DFT results

With r2SCAN, against HSE06's band edges, we obtain for interstitial H in Ga2BAs3 (P42/mnm) a donor level below the CBM of 0.80 eV, a distance of the deepest charge transition level from the closer band edge of 0.28 eV, an acceptor ionisation energy (E$_A$ − E$_V$) of 0.28 eV and a formation energy of H_i⁺ at the VBM of 1.43 eV. Calculations on Cl$_{i}$ in GaAl(BO$_3$)$_2$ (R$\bar{3}$, no. 148) with r2SCAN+rVV10, against HSE06's band edges yield a donor level below the CBM of 3.75 eV, an acceptor ionisation energy (E$_A$ − E$_V$) of 3.40 eV and a distance of the deepest charge transition level from the closer band edge of 3.40 eV.